Computed values

When a surface Al atom (bonded to 6 Ru and 3 Al, and to S of the adsorbate; level with the adsorbate-free surface's top heavy atom) beside adsorbed atomic S on clean (110)-oriented RuAl surface (adsorption density 1.00 nm⁻²) is calculated with r²SCAN on r²SCAN+rVV10 geometries, the Bader charge of Al (ground state) is 1.90 e and the Bader charge of Al (with the core hole, counting its charge) is 0.61 e.
When a Li substitutional on Zn next to an Al substitutional on Zn in ZnGaInO4 (P2/m, No. 10) (Ga and Zn ordered in rows, charge 0, atom: Al with 5 O at 1.80 to 2.08 Å, part of the defect) is calculated with DFT (r2SCAN), the Bader charge of Al (ground state) is 2.50 e.
We ran r²SCAN+rVV10 on individual Al atom on a free-standing 1H-WS2 membrane with a single-atom W vacancy (where the adatom comes to rest) and found that its Bader charge of Al is 2.39 e and its shortest Al-S distance is 2.41 Å.
When an interstitial Al atom in porous organosilicate glass (SiCOH) with two methyls per three Si atoms (total cell charge +1, mean over cells of the lowest-energy site) is calculated with DFT (r2SCAN) (remark: the glass is a bond-switching model), the Bader charge of Al is 2.42 e and the net spin moment is 0 μB.
When Ge on Al's site next to interstitial H in α-Al2O3 (R-3c) (charge -2, atom: Al with 1 H at 1.72 Å and 6 O at 1.90 to 2.05 Å, 1.7 Å from the defect) is calculated with DFT (r2SCAN), the Bader charge of Al (ground state) is 2.52 e and the change in the Bader charge of Al (from the perfect crystal) is 0.00 e.
We ran r²SCAN on r²SCAN+rVV10 geometries on a surface Al atom (bonded to 6 Ni and 4 Al, and to Ga of the adsorbate; level with the adsorbate-free surface's top heavy atom) beside reacted GaEt3 (split into C4H10Ga (on Al and Ni) and C2H5 (on Al and Ni)) on clean (110)-oriented NiAl surface (adsorption density 1.08 nm⁻²) (remark: other products may be lower) and found that its Bader charge of Al (ground state) is 1.61 e and its Bader charge of Al (with the core hole, counting its charge) is -0.04 e.
We ran r²SCAN on r²SCAN+rVV10 geometries on an Al atom (in Al2Cl5; bonded to 3 Cl, and to 3 Cu of the surface; one of 2 alike) of reacted Al2Cl6 (split into Al2Cl5 (on Cu) and Cl (on Cu)) on bare (111)-oriented copper surface (adsorption density 1.14 nm⁻²) (remark: other products may be lower) and found that its Bader charge of Al (ground state) is 2.11 e, its Bader charge of Al (with the core hole, counting its charge) is 1.54 e, its adsorbate's gain of Bader electrons with the core hole (which overstates the charge transfer) is 1.36 and its range of the initial-state Al 2p3/2 shifts over the like atoms (highest less lowest) is 0.10 eV.
We ran DFT (r2SCAN) on an Al antisite on the N site in AlN (charge +2, atom: Al with 4 N at 1.84 to 2.06 Å and 1 Al at 2.61 Å, 4.0 Å from the defect) (remark: leaves out electrons in basins with no nucleus) and found that its Bader charge of Al (ground state) is 2.39 e and its change in the Bader charge of Al (from the perfect crystal) is -0.01 e.
We ran DFT (r2SCAN) on a F substitutional on O in rhombohedral perovskite AlLaO3 (charge +1, atom: Al with 5 O at 1.82 to 1.88 Å and 1 F at 2.02 Å, 2.0 Å from the defect) and found that its Bader charge of Al (ground state) is 2.52 e and its change in the Bader charge of Al (from the perfect crystal) is 0.00 e.
When a single Al interstitial in H-free a-SiOC containing 9% C (total cell charge +2, mean over cells of the lowest-energy site) is calculated with DFT (r2SCAN) (remark: the glass is a bond-switching model), the Bader charge of Al is 2.08 e and the net spin moment is 1 μB.
We ran DFT (r2SCAN) on an excess Al atom in non-crystalline TiSi2O6 (total cell charge +3, mean over cells of the lowest-energy site) (remark: a learned potential made the glass) and found that its Bader charge of Al is 2.61 e and its net spin moment is 0 μB.
We ran DFT (r2SCAN) on Al on Si's site next to S on O's site in alpha-quartz SiO2 (P3221) (charge -1, atom: Al with 3 O at 1.71 to 1.73 Å and 1 S at 2.21 Å, part of the defect) and found that its Bader charge of Al (ground state) is 2.46 e.
When a surface Al atom (bonded to 9 Al, and to Zn of the adsorbate; 0.1 Å above the adsorbate-free surface's top heavy atom; one of 2 alike) beside intact adsorbed ZnEt2 on bare (111)-oriented aluminum surface (adsorption density 0.91 nm⁻²) is calculated with r²SCAN on r²SCAN+rVV10 geometries (remark: at best metastable, as a reacted form is lower), the Bader charge of Al (ground state) is 0.27 e and the Bader charge of Al (with the core hole, counting its charge) is -1.20 e.